1. saturated AlN(101̄0) with one Al–OH bond per topmost Al and one N–H bond per topmost N, band of the symmetric C-H stretch of CH3 bonded to N (5 modes per cell) at the reacting site after the step O-H* + Hf(NMe2)4 → O-Hf(NMe2)3* + HNMe2, lateral cell size 0.9 nm²: r2SCAN+rVV10 (remark: the product may have lower forms) mean length of the bonds involved in the stretch 1.104 angstrom
2. adsorbate-free monoclinic HfO₂(1̄11), band of the symmetric Mo-F stretch of F bonded to Mo (one mode per cell) at the reacting site after the step MoF6 → MoF5* + F*, lateral cell size 1.3 nm²: DFT (PBEsol) (remark: other bonds also changed, which the equation doesn't show; the product may have lower forms) mean length of the bonds involved in the stretch 1.845 angstrom
3. hydroxylated α-quartz SiO₂(0001) with 9.7 geminal Si–OH per nm², band of the symmetric C-H stretch of CH3 bonded to Si (3 modes per cell) at the reacting site after the step O-H* + SiMe3(NMe2) → O-SiMe3* + HNMe2, lateral cell size 1.4 nm²: rev-vdW-DF2 (remark: the product may have lower forms) mean length of the bonds involved in the stretch 1.103 angstrom
4. Ru(0001) (clean), band of the antisymmetric W-C stretch of C bonded to O and W (one mode per cell) at the reacting site after the step W(CO)6 → W(CO)5* + CO*, lateral cell size 1.0 nm²: rev-vdW-DF2 (remark: the product may have lower forms) mean length of the bonds involved in the stretch 2.042 angstrom
5. NH₂/NH-terminated β-Si₃N₄(0001) (6.0 NH₂ nm⁻², 6.0 NH nm⁻²), band of the Si-N stretch of NH bonded to Hf and Si (mixed with the rock of NH2 bonded to Si; one mode per cell) at the reacting site after the step N-H* + HfCp(NMe2)3 → N-Hf(C5H5)(NMe2)2* + HNMe2, lateral cell size 1.5 nm²: r2SCAN+rVV10 (remark: the product may have lower forms) mean length of the bonds involved in the stretch 1.729 angstrom, Cartesian force constant of the bonded pair projected onto the bond axis 17.1 eV/Å², participation of the named motion in the band 39 %
6. Mo(110) (clean), band of the Ga-C stretch of CH3 bonded to Ga (one mode per cell) at the reacting site after the step GaMe3 → GaMe2* + Me*, lateral cell size 1.1 nm²: rev-vdW-DF2 (remark: the product may have lower forms) mean length of the bonds involved in the stretch 1.984 angstrom
7. Ir(111) (clean), band of the Ir-H stretch of IrH bonded to 9 Ir (one mode per cell) at the reacting site before the step C5H5* + H* → CpH (earlier: CpH dissociates at a bond to H), lateral cell size 1.0 nm²: DFT (PBEsol) mean length of the bonds involved in the stretch 1.600 angstrom
8. a-InGaZnO₄ surface at a coverage of 6.9 OH/nm², band of the O-H stretch of weakly hydrogen-bonded OH bonded to Ga (one mode per cell) at the reacting site before the step O-H* + TiCl4 → O-TiCl3* + HCl, lateral cell size 1.2 nm²: r2SCAN+rVV10 (remark: one small patch, and a learned potential made the glass) mean length of the bonds involved in the stretch 0.969 angstrom, Cartesian force constant of the bonded pair projected onto the bond axis 47.1 eV/Å², d_HB(H···O) 2.21 angstrom
9. clean Si₀.₂₅Ge₀.₇₅(001) with the 2×1 reconstruction, band of the Si-H stretch of SiH bonded to two Ge and Si (one mode per cell) at the reacting site after the step SiH3CH3(g) → SiH2CH3* + H* (at the two atoms of one dimer (bare Si and bare Si)), lateral cell size 2.5 nm²: DFT (PBEsol) (remark: the product may have lower forms) mean length of the bonds involved in the stretch 1.509 angstrom
10. hydroxylated (0001) surface of α-Al₂O₃ at a bridging OH coverage of 15.3 nm⁻², band of the Hf-O stretch of O bonded to two Al and Hf (mixed with the Al-O stretch of O bonded to two Al and Hf; one mode per cell) at the reacting site after the step O-H* + HfBr4 → O-HfBr3* + HBr, lateral cell size 1.4 nm²: rev-vdW-DF2 (remark: the product may have lower forms) mean length of the bonds involved in the stretch 1.980 angstrom
11. Si(100)-(2×1) with the dangling bond of each dimer atom saturated by H, band of the antisymmetric C-H stretch of CH3 bonded to N (mixed with the antisymmetric C-H stretch of CH3 bonded to C; the higher in wavenumber of 2 such; 2 modes per cell) at the reacting site after the step Si-H* + Mo(NtBu)2(NMe2)2 → Si-Mo(NtBu)2(NMe2)* + HNMe2, lateral cell size 1.2 nm²: r2SCAN+rVV10 (remark: the product may have lower forms) mean length of the bonds involved in the stretch 1.091 angstrom, Cartesian force constant of the bonded pair projected onto the bond axis 30.4 eV/Å², participation of the named motion in the band 76 %
12. pristine GaAs(110), band of the antisymmetric C-H stretch of CH3 bonded to N (the lower in wavenumber of 2 such; 2 modes per cell) at the reacting site after the step SiMe3(NMe2) → SiMe3* + NMe2*, lateral cell size 1.4 nm²: rev-vdW-DF2 (remark: the product may have lower forms) mean length of the bonds involved in the stretch 1.112 angstrom
13. Si₀.₅Ge₀.₅(100), dimers OH-terminated on Si and H-terminated on Ge, alternating sides along the row, band of the O-H stretch of weakly hydrogen-bonded OH bonded to Si (2 modes per cell) at the reacting site after the step O-H* + HfCl4 → O-HfCl3* + HCl, lateral cell size 1.2 nm²: rev-vdW-DF2 (remark: one random arrangement of the alloy; the product may have lower forms) mean length of the bonds involved in the stretch 0.974 angstrom
14. bare Al(111), band of the Mo-F stretch of F bonded to Al and Mo (the 2nd highest in wavenumber of 3 such; one mode per cell) at the reacting site after the step MoF6 → MoF5* + F*, 1.1 nm² cell: DFT (PBEsol) (remark: the product may have lower forms) mean length of the bonds involved in the stretch 2.102 angstrom